At the DFT (r2SCAN) level, the (40-1) facet of Mg₄SrBa₃F₁₆ (Cm) shows a surface energy σ of 0.7 J/m2.
At the optB86b-vdW level, PbS₂ (P6₃mc) shows a formation enthalpy of 0.0 eV/atom.
According to r2SCAN+rVV10, InSiSe3 (R-3) has a rigidity modulus of 19 GPa and an E of 47 GPa.
According to r2SCAN+D4, Ge3AsP2 (C2/m) has a crystallographic density Dx of 4.38 g/cm3 and a ΔE vs. competing phases of 1 meV/atom.
According to r2SCAN, of the electrons alone, at long wavelengths, YAM (Al₂Y₄O₉) has an optical anisotropy Δn of 0.031 and a refractive index of 1.852. Experiment gives Al2Y4O9 (phase not stated) a refractive index of 1.76 (sputtered film, middle of transparent range).
According to r2SCAN+rVV10, MgBe2Se3 (Cmc21) has a crystallographic density Dx of 3.93 g/cm3, a ΔE vs. competing phases of 39 meV/atom and a cohesive energy per atom of 4.03 eV/atom.
According to r2SCAN+U, VAlO₄ (P-1) has a BTE-calculated LTC along the a axis at 300 K using r2SCAN+U of 8.54 W/(m K), a lattice contribution to the thermal conductivity along b at 300 K (Peierls–Boltzmann equation, r2SCAN with a Hubbard U correction) of 8.11 W/(m K), a r²SCAN+U Boltzmann transport lattice thermal conductivity κ_lat along [001] at 300 K of 6.99 W/(m K), a largest principal value of the r2SCAN+U BTE lattice thermal conductivity tensor at 300 K of 9.11 W/(m K), a Λ50 (r2SCAN+U phonon BTE, 300 K) of 70.0 nm and a r2SCAN+U BTE mean phonon thermal conductivity at 300 K neglecting phonon-isotope scattering of 7.97 W/(m K).
At the r2SCAN with independent particles and HSE06's gap level, CaHfB₂O₆ (R-3) shows an Abbe number (νd) of 60.7, a spread of the absorption onset energy E_onset between polarisations of 0.15 eV, a high-frequency dielectric constant ε∞ in the independent-particle approximation of 3.07, a maximum theoretical power conversion efficiency (PCE) of a solar absorber layer 500 nm thick of 0.0 % and an abs. coeff. (589 nm) of 0.00 per μm.